Calculated properties

## GeO2 on (001) germanium, Ge atom (bonded to 2 O at 1.76 to 1.98 Å and 2 Ge at 2.42 to 2.45 Å; 2.4 Å from the defect's centre; 1.0 Å into the Ge from the interface) at interstitial H (charge +1; 1.0 Å into the amorphous GeO2 from the interface) in a stack
r²SCAN ΔSCF on HSE06 geometries results
remark: atoms' shifts narrowly missed their lab check; one small model of the interface
ΔBE(Ge 2p) vs. the interior mean of defect-free Ge: 1.50 eV

## reaction Hf(CpH)* → Hf* + CpH* on Hf/N-terminated HfN(100)
rev-vdW-DF2 results
remark: DFT didn't follow the whole path
length of the breaking Hf-C bond in the transition state: 4.43 Å
rigid-slab imaginary frequency at the first-order saddle point, given as a positive number: 13 cm^-1
total net Bader charge of the adsorbed species in the TS geometry: -0.53 e
zero-point energy correction to the forward activation energy: -0.03 eV

## reaction Si2Cl6* → SiCl2SiCl3* + Cl* on Si-terminated PtSi(011) (axes b < a < c) precovered with 3.8 CH3 per nm², simulation cell of 1.58 nm² in the surface plane
harmonic transition-state theory on RPBE//rev-vdW-DF2 results
remark: DFT didn't follow the whole path; may be too fast, as any rise to the separated fragments isn't counted; the reactant is unbound in this method, so this means little
log10 kf(200 °C) in s⁻¹: 1.6
log10 kf(300 °C) in s⁻¹: 3.4
log10 kf(400 °C) in s⁻¹: 4.7

## CuAu-I ordered InGaAs2 (P-4m2), Sn on In's site next to interstitial H, In and Ga in alternate (001) planes (the real alloy is mostly random), charge 0, Cs symmetry, local vibrational mode: the highest of 3, mainly a stretch of Sn-H
DFT-r2SCAN results
remark: the neighbours' giving way would lower it by roughly 2%
ν_anh(0→1) of the uncoupled mode: 1389 cm^-1
anharmonic first-overtone frequency: 2733 cm^-1
ν_anh(0→1) with D replacing H: 995 cm^-1
anharmonic isotopic frequency ratio ν_H/νD: 1.396
anharmonic frequency shift relative to the harmonic value: -3.2 %

## a-Ga-Zn-O (cation ratio Ga:Zn = 1:2), Ga atom (bonded to 4 O at 1.80 to 1.88 Å) (the highest in coupling of 3 such), non-defective cell, melt-quench realization 4
LAK on r²SCAN geometries results
remark: such values missed their lab check; a learned potential made the glass
gallium-71 quadrupolar coupling C_Q: 17.9 MHz

## gaseous Sr(O2CH)2, name: bis(formato)strontium
binary-encounter-Bethe (BEB) theory on G0W0 levels//ωB97X-D3(BJ) results
remark: not checked against measurements
electron-impact TICS at 100 eV: 13.1 Å²
electron-impact TICS at 200 eV: 11.0 Å²
electron-impact TICS at 500 eV: 6.79 Å²
electron-impact TICS at 1000 eV: 4.19 Å²

## gallium vacancy near the interface of Al2SiO5 with the (0001) surface of GaN, depth 0.8 Å in GaN, interface 1 = Ga-polar (0001) GaN meeting Al2SiO5, 3 N + 1 O nearest neighbours
DFT-HSE06 results
remark: one site in one model; a broken-symmetry spin state; this method missed its lab check
effective correlation energy U (negative for negative-U behavior), charge state 0: -0.10 eV
effective correlation energy U (negative for negative-U behavior), charge state -1: 0.57 eV

## a free-standing (011) film of 8 cation layers cut from polar orthorhombic (Pca21) ZrO2, polar axis c, bare
r²SCAN+rVV10 results
remark: not checked against measurements; includes the effect of the field from its faces' net charge; it may have no barrier to the lower form; only metastable
surface excess energy per unit area relative to the parent crystal, averaged over both sides: 1.937 J m⁻²
relative energy with the bulk monoclinic (P21/c) phase set to zero: 606.6 meV per cation
energy relative to the most stable structure found for this film: 109 meV per cation

## α-cristobalite SiO2(101) with 4.9 single silanols per nm², band of the O-H stretch of OH bonded to Si (one mode per cell) at the reacting site after the step O-HfI3* + H → O-HfI2* + HI (earlier: HfI4 binds at O-H and loses I as HI), 1.6 nm² cell
DFT-PBEsol results
remark: not checked against measurements; the product may have lower forms
IR band intensity per simulation cell (electric field along the surface normal): 51 km/mol

## hexagonal NTa (P-6m2), I interstitial (I_i), I on the N site with the host atom pushed off it, p(HI) = p(H2) = 1 bar, assuming no compound formation
PBEsol on rescaled r²SCAN geometries results
remark: not checked against measurements; the small cell strains the interstitial, raising its energy
log₁₀ ceq (dissolved I atoms per host atom, T = 100 °C): -214.9
log₁₀ ceq (dissolved I atoms per host atom, T = 400 °C): -121.7
log₁₀ ceq (dissolved I atoms per host atom, T = 800 °C): -78.4

## reaction Al(CH3CH(CH2)CH3)2* + Ti(N(CH3)2)2Cl2* → Al(CH3CH(CH2)CH3)2Cl* + Ti(N(CH3)2)2Cl* on Al-terminated Al3Ti(110)
RPBE//rev-vdW-DF2 results
remark: this method puts whole depositions too far uphill
ΔE of reaction with adsorbates at infinite separation: 0.03 eV

## substitutional boron on an titanium site in a-TiB2, unweighted average over sites
PBEsol on r²SCAN geometries results
remark: not checked against measurements; a learned potential made the glass; some hops don't start from their lowest state; some hops differ from the host atom's; only 2 sites gave a value; sites were chosen for an easy hop of the host's atom
solute–vacancy binding energy for an adjacent Ti vacancy (positive = attraction): 0.09 eV